When iron(II) oxide [No. 15] is calculated with r2SCAN+U, the m*$_{h}$,b is 5.8 mₑ, the hole eff. mass (10° from c) is 11 mₑ and the hole effective mass m$_{h}$* at 10° from the (100) normal is 17 mₑ.

When Hf$_{4}$Mn$_{2}$In$_{5}$ [No. 10] is calculated with r²SCAN, the Hf 5d electron count per atom (filled states) is 3.1, the barycentre of the filled part of the Hf 5d band referenced to the Fermi energy is -2.14 eV, the Mn 3d electron count per atom (filled states) is 5.7, the barycentre of the filled part of the Mn 3d band referenced to the Fermi energy is -2.45 eV, the In 5s electron count per atom (filled states) is 1.1 and the barycentre of the filled part of the In 5s band referenced to the Fermi energy is -6.02 eV.

We ran r²SCAN on La8IrAu2C [P-1] and found that its ρλ along the worst axis is 36.3 ×10⁻¹⁶ Ω m² and its degree of spin polarization of the current is 13 %.

When Rb$_{2}$BaPa$_{2}$S$_{7}$ [No. 139] is calculated with r2SCAN+rVV10 shifted to the HSE06 gap, the RI (long-wavelength limit) is 2.34, the high-frequency dielectric constant ε$_{∞}$ is 5.50, the refractive index at 589 nm is 2.60, the birefringence Δn at long wavelengths is 0.054, the optical birefringence at 589 nm is 0.014 and the direct absorption edge (α = 1 μm⁻¹) is 2.65 eV.

When C$_{14}$H$_{12}$Cl$_{3}$N$_{5}$Os [No. 15] is calculated with r2SCAN+rVV10, the valence-band separation E$_{v1}$ − E$_{v2}$ is 0.00 eV.

When ordered Sr$_{3.5}$Ca$_{0.5}$PtO$_{6}$ [No. 155] is calculated with r²SCAN, the CBM effective mass is 3.80 mₑ.

We ran r²SCAN on PdUSe$_{3}$ [No. 62] and found that its spontaneous magnetization is 0.21 T and its degree of spin polarisation at the Fermi energy is 70 %.

When Ru$_{2}$MnGa [No. 123] is calculated with r²SCAN, the Ru 4d electron count per atom (filled states) is 7.4, the barycentre of the filled part of the Ru 4d band referenced to the Fermi energy is -2.33 eV, the Mn 3d electron count per atom (filled states) is 5.5, the barycentre of the filled part of the Mn 3d band referenced to the Fermi energy is -2.86 eV, the Ga 4s electron count per atom (filled states) is 1.0 and the barycentre of the filled part of the Ga 4s band referenced to the Fermi energy is -7.38 eV.

We ran r2SCAN+rVV10 on Cs$_{3}$H$_{2}$Br [No. 164] and found that its ⟨q$_{Bader}$⟩(Cs) is 0.79 e, its ⟨q$_{Bader}$⟩(H) is -0.77 e and its ⟨q$_{Bader}$⟩(Br) is -0.83 e.

When Rb$_{3}$CeAc$_{2}$Te$_{6}$ [No. 12] is calculated with r2SCAN+rVV10, the spontaneous magnetization is 0.023 T.

When ScTi$_{4}$Se$_{8}$ [No. 5] is calculated with r²SCAN, the elastic tensor component C$_{44}$ is 28.9 GPa, the elastic tensor component C$_{55}$ is 33.2 GPa, the elastic tensor component C$_{66}$ is 46.7 GPa, the elastic tensor component C$_{15}$ is 8.8 GPa, the elastic tensor component C$_{25}$ is -7.2 GPa and the elastic tensor component C$_{35}$ is 0.4 GPa.

When CaLaPd$_{2}$Cu$_{2}$ [No. 164] is calculated with r²SCAN, the ω$_{p}$ is 4.06 eV, the Fermi-surface rms average of v$_{F}$ is 6.63 ×10⁵ m/s, the bulk resistivity × electron mean free path is 20.9 ×10⁻¹⁶ Ω m², the smallest intraband plasma frequency is 3.48 eV, the maximum plasma energy ħω_p is 4.32 eV and the resistivity scaling figure of merit ρλ for the best axis is 18.1 ×10⁻¹⁶ Ω m².

When LiGdSeS [No. 160] is calculated with r²SCAN, the formation energy is -1.99 eV/atom.

We ran r²SCAN on TaWB2 [Pmc21] and found that its nearest-neighbour B–B distance is 1.87 Å, its distance between the nearest tungsten and boron atoms is 2.34 Å and its distance between the nearest tantalum and boron atoms is 2.35 Å.

When Pd2ZnSi2 [C2/m] is calculated with r²SCAN, the optical reflectivity R at 450 nm is 50 %, the optical reflectivity R at 550 nm is 54 %, the optical reflectivity R at 633 nm is 56 % and the optical reflectivity R at 650 nm is 55 %.

We ran r2SCAN+rVV10 on C24H36N2O4S2 [P-1] and found that its density of states effective mass for electrons is 6.1 mₑ, its electron effective density of states (Nc) at 300 K is 3.7e+20 per cm³, its energy separation between the two lowest conduction bands is 0.07 eV, its effective mass of holes is 26 mₑ, its hole DOS effective mass is 11 mₑ and its effective density of states in the valence band at 300 K is 9.1e+20 per cm³.